compound	symmetry	case	observed	functional	remark	result
ordered AlSb₀.₂₅As₀.₇₅	I4̄2m	-	-	GFN1-xTB (tight binding)	-	volume 22.6 Å³/atom
Al1 P2 Sc1	P3m1	-	-	HSE06	-	theoretical band gap 2.52 eV
cesium silver antimony chloride double perovskite	Fm3̄m	+2.4% biaxial strain parallel to (111)	-	CHGNet 0.3.0 (machine-learned potential)	-	energy relative to the unstrained cell 2.155 meV/atom; mean in-plane stress, positive in tension 0.445 GPa
rutile magnesium fluoride	P4₂/mnm	at a pressure of 4 GPa	MgF2 (rutile, P42/mnm) at ambient pressure: a = 4.64, c = 3.06 Å; MgF2 (sellaite, P42/mnm) at ambient pressure: density = 3.15 g/cm³ (specific gravity)	PBEsol	-	lattice constant a 4.573 Å; lattice constant c 3.031 Å; density 3.264 g/cm³; mean distance to the nearest neighbour 1.958 Å; shortest distance from Mg to its first shell of neighbours 1.958 Å; longest distance from Mg to its first shell of neighbours 1.981 Å
Ti2RuCu	P4/mmm	-	-	LDA	-	density of states within about 0.2 eV of the Fermi level 0.950 states/eV per atom; mean Fermi velocity 2.645 10⁵ m/s
B2 N1 P1	P3m1	-	-	PBEsol	doubtful: the gap is so narrow that the bands may be crossed or inverted	theoretical smallest direct gap 0.906 eV
Cu3 Li1	Pm3̄m	-	-	r²SCAN	doubtful: it includes the strain energy of another functional's geometry	formation energy 0.00 eV/atom
ordered K₀.₇₅Li₀.₂₅Br	Pm3̄m	-	-	PBE0@PBE	-	theoretical band gap 5.96 eV
Ga1 Li2 Pd1	F4̄3m	-	-	PBEsol	-	density of states within about 0.2 eV of the Fermi level 0.356 states/eV per atom; mean Fermi velocity 8.670 10⁵ m/s; shear modulus (Hill average) 31.56 GPa; Young's modulus (Hill average) 83.32 GPa; elastic constant C11 93.90 GPa; elastic constant C12 68.86 GPa
ordered Zr₀.₅Hf₀.₅C	P6̄m2	-	-	PBEsol	-	bulk modulus 243 GPa
ordered Al₀.₅Ga₀.₅N	P4̄m2	-	-	revTPSS	-	theoretical band gap 2.63 eV
Au2CuIn	P3m1	-	-	r²SCAN	-	formation energy 0.05 eV/atom
rock-salt TiC	Fm-3m	-	Poisson's ratio = 0.19 (face centered cubic), longitudinal speed of sound = 10.03 km/s (298 K), transverse speed of sound = 6.1 km/s (ceramic, 96% dense, pulse-echo ultrasonic), Debye temperature = 845 K (calorimetric)	PBEsol	-	Poisson's ratio (Hill average) 0.216; longitudinal speed of sound in a polycrystal 10.13 km/s; transverse speed of sound in a polycrystal 6.094 km/s; elastic Debye temperature 934.4 K
copper tantalum selenide	P4̄3m	-	-	PBEsol	without LO-TO splitting	highest zone-center phonon 279 cm-1
cubic strontium fluoride	-	-2.4% biaxial strain parallel to (001)	-	r²SCAN	-	energy relative to the unstrained cell 8.951 meV/atom; mean in-plane stress, positive in tension -3.495 GPa
Si2As2O	Cmc21	-	-	PBE	-	volume 21.0 Å³/atom
ordered Ga₀.₅Al₀.₅P	P4̄m2	-	-	GLLB-SC	-	hole mass (harmonic mean over directions) 0.317 m_e
rock salt potassium fluoride	-	+3% biaxial (001) strain at constant perpendicular cell length	unstrained KF (Fm-3m): band gap = 11.0 eV	PW91	-	theoretical band gap 5.75 eV
TiNi2Sn	Fm-3m	-	-	PBEsol	-	elastic constant C44 79.18 GPa; Poisson's ratio (Hill average) 0.389
B1 Ca3 N3	P4/mmm	-1.2% biaxial strain parallel to (001)	-	PBEsol on HSE06 bands+SOC	-	electron mobility at 300 K (mean over directions) 115.7 cm²/(V s); electron mobility at 300 K (in the strained plane, on average) 103.7 cm²/(V s); electron mobility at 300 K (normal to the strained plane) 139.6 cm²/(V s)
MoTaC2	R3m	-	-	PBEsol	-	volume 13.1 Å³/atom
Hf1 N4 Nb2 W1	P6̄m2	-	-	r²SCAN	without LO-TO splitting	highest zone-center phonon 643 cm-1
AgCuSn2	P-3m1	-	-	PBEsol	-	elastic constant C13 55.73 GPa; elastic constant C33 136.0 GPa; elastic constant C44 40.35 GPa; Drude plasma energy (mean over directions) 7.493 eV; Drude plasma energy (in the basal plane) 8.059 eV; Drude plasma energy (along c) 6.207 eV
B1 Ga1 P2	R3m	-	-	PET-OMAD-S (machine-learned potential)	-	formation energy -0.18 eV/atom